First-principles data

According to ωB97X-D3(BJ), the gas-phase protolysis Pt(MeCp)(CH3)3 + HI → Pt(MeCp)(CH3)2I + CH4 has a relative entropy ΔS of the singlet TS in step 2 of 2 at 298 K and 1 bar (separated reactants as zero) of -158.8 J/(mol K) and a zero-point energy contribution to the transition-state enthalpy relative to the separated reactants (singlet pathway, step 2 of 2) of 15.9 kJ/mol.

At the ωB97X-D3(BJ) level, the gas-phase reaction Ru(C2H5)Cp(CO)2 + SiH(OSiH3)3 → RuHCp(CO)2 + Si(OSiH3)3(CH2CH3) (second reactant: a molecular model of a hydride; surface modeled: silica) shows a transition-state entropy at 298 K and 1 bar (relative to the separated reactants, singlet path) of -207.2 J/(mol K) and a zero-point contribution to the transition-state enthalpy (relative to the separated reactants, singlet path) of -1.6 kJ/mol.

According to ωB97X-D3(BJ), the gas-phase silylation PtCl2(CO)2 + SiH2Cl2 → Pt(SiHCl2)Cl(CO)2 + HCl has a relative entropy ΔS of the singlet TS in step 2 of 2 at 298 K and 1 bar (separated reactants as zero) of -163.2 J/(mol K) and a zero-point energy contribution to the transition-state enthalpy relative to the separated reactants (singlet pathway, step 2 of 2) of -4.1 kJ/mol.

At the ωB97X-D3(BJ) (ωB97X-V for some structures) level, the gas-phase ligand-exchange reaction WF<sub>6</sub> + BH<sub>3</sub> → WHF<sub>5</sub> + BH<sub>2</sub>F shows a relative entropy ΔS of the singlet TS in step 2 of 2 at 298 K and 1 bar (separated reactants as zero) of -118.0 J/(mol K) and a zero-point energy contribution to the transition-state enthalpy relative to the separated reactants (singlet pathway, step 2 of 2) of 11.7 kJ/mol.

According to ωB97X-D3(BJ), the gas-phase ligand-exchange reaction Rh(CH<sub>2</sub>CHCH<sub>2</sub>)(CO)<sub>2</sub> + Si<sub>2</sub>H<sub>6</sub> → RhH(CO)<sub>2</sub> + CH<sub>2</sub>CHCH<sub>2</sub>SiH<sub>2</sub>SiH<sub>3</sub> has a relative entropy ΔS of the singlet TS in step 1 of 2 at 298 K and 1 bar (separated reactants as zero) of -173.3 J/(mol K) and a zero-point energy contribution to the transition-state enthalpy relative to the separated reactants (singlet pathway, step 1 of 2) of 6.3 kJ/mol.

At the ωB97X-D3(BJ) level, the gas-phase oxygen transfer Ir(acac)(CO)2 + N2O → IrO(acac)(CO)2 + N2 (acac: acetylacetonate) shows a relative entropy ΔS of the singlet TS in step 2 of 2 at 298 K and 1 bar (separated reactants as zero) of -122.6 J/(mol K) and a zero-point energy contribution to the transition-state enthalpy relative to the separated reactants (singlet pathway, step 2 of 2) of -8.6 kJ/mol.

According to ωB97X-D3(BJ), the gas-phase oxidative addition RuH2(PF3)3 + H2 → RuH4(PF3)3 has a relative entropy ΔS of the singlet TS in step 2 of 2 at 298 K and 1 bar (separated reactants as zero) of -129.8 J/(mol K) and a zero-point energy contribution to the transition-state enthalpy relative to the separated reactants (singlet pathway, step 2 of 2) of 11.0 kJ/mol.

At the ωB97X-D3(BJ) level, the reaction in which gaseous Ir(acac)(CO)<sub>2</sub> and SiH<sub>2</sub>Cl<sub>2</sub> swap ligands to produce gaseous IrCl(CO)<sub>2</sub> and SiH<sub>2</sub>ClOC(CH<sub>3</sub>)(CHC(CH<sub>3</sub>)(O)) (acac: acetylacetonate) shows a relative entropy ΔS of the singlet TS in step 2 of 2 at 298 K and 1 bar (separated reactants as zero) of -167.8 J/(mol K) and a zero-point energy contribution to the transition-state enthalpy relative to the separated reactants (singlet pathway, step 2 of 2) of 1.4 kJ/mol.

At the ωB97X-D3(BJ) level, the homogeneous gas reaction in which Pt(CH<sub>3</sub>)<sub>2</sub>(CO) oxidatively adds H<sub>2</sub> to afford PtH<sub>2</sub>(CH<sub>3</sub>)<sub>2</sub>(CO) shows a transition-state entropy at 298 K and 1 bar (relative to the separated reactants, triplet path, step 1 of 2) of -79.0 J/(mol K) and a zero-point contribution to the transition-state enthalpy (relative to the separated reactants, triplet path, step 1 of 2) of -1.4 kJ/mol.

At the ωB97X-D3(BJ) level, the gas-phase reaction IrF<sub>6</sub> + N<sub>2</sub>H<sub>4</sub> → Ir(NH<sub>2</sub>NH)F<sub>5</sub> + HF (remark: spin-contaminated) shows a transition-state entropy at 298 K and 1 bar (relative to the separated reactants, doublet path, step 1 of 2) of -135.3 J/(mol K) and a zero-point contribution to the transition-state enthalpy (relative to the separated reactants, doublet path, step 1 of 2) of -7.8 kJ/mol.